DFT results

RbK2CuSe2 in I4/mmm; DFT (r2SCAN); optical transition energy (median) 5.522 eV
YAgF4 in P4/mmm, on the lattice of LaAgF4; DFT (PBEsol); optical transition energy (median) 10.18 eV
NaIO3 (sodium iodate) in Pmn21; HLE17; optical transition energy (median) 6.180 eV
SrAg2Se2 in I4/mmm; HSE06+BSE; optical transition energy (median) 4.120 eV
KSrSb in P4/nmm; DFT (r2SCAN); optical transition energy (median) 3.569 eV
ordered Mg0.5Hg0.5F2 in P4/mmm; AK13; optical transition energy (median) 13.19 eV
alpha-silver gallium oxide; WC; optical transition energy (median) 4.876 eV
KNaCs2Se2 in P4mm; HSE06+BSE; optical transition energy (median) 4.035 eV
KBaSb in P4/nmm; WC; optical transition energy (median) 2.790 eV
RbLiO in F-43m; HSE06+BSE; optical transition energy (median) 5.088 eV
BeTe (beryllium telluride) in P42/mnm; TM; optical transition energy (median) 5.267 eV
Li2SrPbAs2 in P-3m1; HSE06+BSE; optical transition energy (median) 2.400 eV
NaBC in P63/mmc; TM; optical transition energy (median) 3.192 eV
PbAg2Se2 in I4/mmm; DFT (r2SCAN); optical transition energy (median) 2.714 eV
CdI2-type tin diselenide; DFT (r2SCAN); optical transition energy (median) 4.515 eV
Li2SrPbBi2 in P-3m1; HSE06+BSE; optical transition energy (median) 1.536 eV